Q: What does PW6B95-D3(BJ)//ωB97X-D3(BJ) give for the product complex of the gas-phase ligand exchange Pt(CH3)2(cod) + AlH(CH3)2 → PtH(CH3)(cod) + Al(CH3)3 (singlet; cod: 1,5-cyclooctadiene) (remark: not checked against measurements)?
A: The enthalpy at 298 K relative to the separated reactants is -102.4 kJ/mol.

Q: What does ωB97M-V//ωB97X-D3(BJ) give for an intermediate of the gas-phase reaction Ru(C2H5)Cp(CO)2 + Si(NH2)4 → Ru(C2H5)(NH2)(CO)2 + Si(NH2)3(cyclo[CHCHCHCHCH]) (singlet, with both the old and the new bonds; second reactant: a molecular model of an amino group; surface modeled: silicon nitride) (remark: not checked against measurements)?
A: The enthalpy at 298 K relative to the separated reactants is 88.1 kJ/mol.

Q: What does PW6B95-D3(BJ)//ωB97X-D3(BJ) give for the reactant complex of the gas-phase protolysis W(NH2)3Br2 + NH3 → W(NH2)4Br + HBr (doublet) (remark: not checked against measurements; strong spin-orbit coupling is left out)?
A: The enthalpy at 298 K relative to the separated reactants is -60.3 kJ/mol.

Q: What does ωB97M-V//ωB97X-D3(BJ) give for the product complex of the gas-phase protolysis MgCp2 + HCOOH → Mg(HCOO)Cp + CpH (singlet) (remark: not checked against measurements)?
A: The enthalpy at 298 K relative to the separated reactants is -102.7 kJ/mol.

Task: estimate the PW6B95-D3(BJ)//ωB97X-D3(BJ) result for the product complex of the gas-phase abstraction Ru(CH2CHCH2)2(cod) + OH → Ru(cyclo[CH2CH2CHCHCH2CHCHCH])(CH2CHCH2)2 + H2O (doublet; cod: 1,5-cyclooctadiene) (remark: not checked against measurements).
Answer: enthalpy at 298 K relative to the separated reactants -127.2 kJ/mol

Task: estimate the ωB97M-V//ωB97X-D3(BJ) (ωB97X-V for some structures) result for the product complex for the gas-phase protonolysis reaction WH$_3$F$_3$ + H$_2$ → WH$_4$F$_2$ + HF (singlet) (remark: not checked against measurements).
Answer: enthalpy at 298 K relative to the separated reactants 98.9 kJ/mol

Task: estimate the PW6B95-D3(BJ)//ωB97X-D3(BJ) result for the reactant-side complex (gas-phase ligand exchange, ScH$_2$Cl + SiH$_4$ → ScH$_3$ + SiH$_3$Cl) (singlet) (remark: not checked against measurements).
Answer: enthalpy at 298 K relative to the separated reactants -39.9 kJ/mol

Q: What does PW6B95-D3(BJ)//ωB97X-D3(BJ) give for an intermediate of the gas-phase reaction Hf(MeCp)2(CH3)2 + HOSiH2OSiH2OH → Hf(OSiH2OSiH2OH)(MeCp)2(CH3) + CH4 (singlet, whose only reacting bonds are the old H-O and the new H-C; path: direct proton transfer from the second OH; second reactant: a molecular model of a pair of neighbouring silanols; surface modeled: silica) (remark: not checked against measurements)?
A: The enthalpy at 298 K relative to the separated reactants is -216.3 kJ/mol.

Q: What does ωB97M-V//ωB97X-D3(BJ) give for the reactant complex of the gas-phase ligand exchange Ru(EtCp)(dmpd) + AlCl3 → Ru(dmpd)Cl + Al(EtCp)Cl2 (singlet; dmpd: 2,4-dimethylpentadienyl) (remark: not checked against measurements)?
A: The enthalpy at 298 K relative to the separated reactants is -134.1 kJ/mol.

Task: estimate the ωB97M-V//ωB97X-D3(BJ) result for the product complex of the gas-phase protolysis NbCp(CO)4 + HI → NbI(CO)4 + CpH (singlet) (remark: not checked against measurements).
Answer: enthalpy at 298 K relative to the separated reactants -8.0 kJ/mol

Task: estimate the r2SCAN-D4//ωB97X-D3(BJ) result for the product complex of the gas-phase protolysis Rh(CH3O)F5 + CH3OH → Rh(CH3O)2F4 + HF (doublet) (remark: not checked against measurements; spin-contaminated; a ground state's spin is unsure).
Answer: enthalpy at 298 K relative to the separated reactants -134.4 kJ/mol

Q: What does ωB97M-V//ωB97X-D3(BJ) give for the post-abstraction complex for Ti(CH$_3$)Cl$_3$ + OH → Ti(CH$_2$)Cl$_3$ + H$_2$O (gas phase) (doublet) (remark: not checked against measurements)?
A: The enthalpy at 298 K relative to the separated reactants is -114.0 kJ/mol.

Task: estimate the r2SCAN-D4//ωB97X-D3(BJ) result for the reactant complex (RC) of the protolysis Sn(OH)Cl(g) + H$_2$O(g) → Sn(OH)$_2$(g) + HCl(g) (singlet) (remark: not checked against measurements).
Answer: enthalpy at 298 K relative to the separated reactants -56.7 kJ/mol

Task: estimate the r2SCAN-D4//ωB97X-D3(BJ) result for the reactant complex of the gas-phase ligand exchange Ti(N(CH3)2)2Cl2 + Al(CH3)3 → Ti(N(CH3)2)2(CH3)Cl + Al(CH3)2Cl (singlet) (remark: not checked against measurements).
Answer: enthalpy at 298 K relative to the separated reactants -70.1 kJ/mol

Q: What does PW6B95-D3(BJ)//ωB97X-D3(BJ) give for the TaH$_4$I···AlH$_2$I product complex formed by gas-phase ligand exchange between TaH$_3$I$_2$ and AlH$_3$ (singlet) (remark: not checked against measurements)?
A: The enthalpy at 298 K relative to the separated reactants is -163.5 kJ/mol.

Q: What does PW6B95-D3(BJ)//ωB97X-D3(BJ) give for the reactant complex (RC) of the protolysis VOCl$_3$(g) + N$_2$H$_4$(g) → VO(NH$_2$NH)Cl$_2$(g) + HCl(g) (singlet) (remark: not checked against measurements)?
A: The enthalpy at 298 K relative to the separated reactants is -69.5 kJ/mol.